At the r²SCAN level, a Zn atom (bonded to 5 O; 2.78 Å from the defect) at interstitial H (charge -1; as a hydroxyl; nearest metals Ga at 2.3 Å, Ga at 2.5 Å, Zn at 2.8 Å, In at 2.9 Å and In at 3.0 Å) in amorphous InGaZnO4 (remark: not checked against measurements; a learned potential made the glass; it may ionize in a larger cell; metals trap two of the electrons, and in HSE06 such forms are almost never as stable as charge +1; includes a lasting rearrangement of the glass; without the cell's charged background, about 0.2 eV higher per unit of positive charge; with the core hole its sign may differ) shows a Zn 1s BE shift (initial state only) vs. mean Zn BE of the defect-free film of 0.16 eV and an initial-state zinc 1s core-electron binding energy minus that of the same atom without the defect of 0.18 eV.

At the r²SCAN level, a Zn atom (bonded to 4 O; 2.27 Å from the defect) at interstitial H (charge -1; as H on metal; nearest metals Zn at 1.7 Å, In at 1.9 Å, Zn at 2.3 Å, Zn at 2.9 Å and Ga at 3.1 Å) in amorphous indium gallium zinc oxide with an atomic ratio of In:Ga:Zn = 1:1:2 (remark: not checked against measurements; a learned potential made the glass; usually not the lowest form at this charge; includes a lasting rearrangement of the glass; without the cell's charged background, about 0.2 eV higher per unit of positive charge; with the core hole its sign may differ) shows a Zn 1s BE shift (initial state only) vs. mean Zn BE of the defect-free film of 0.32 eV and an initial-state zinc 1s core-electron binding energy minus that of the same atom without the defect of -0.25 eV.

At the r²SCAN level, a Zn atom (bonded to 4 O; 2.76 Å from the defect) at an O vacancy holding two H (charge 0; as two H on metals; the missing O was bonded to 1 Ga and 3 Zn; nearest metals Ga at 1.9 Å, Zn at 2.0 Å, Zn at 2.0 Å, Zn at 2.3 Å and Ga at 3.4 Å) in amorphous indium gallium zinc oxide with an atomic ratio of In:Ga:Zn = 1:3:6 (remark: not checked against measurements; a learned potential made the glass; with the core hole its sign may differ) shows a Zn 1s BE shift (initial state only) vs. mean Zn BE of the defect-free film of 0.44 eV and an initial-state zinc 1s core-electron binding energy minus that of the same atom without the defect of 0.15 eV.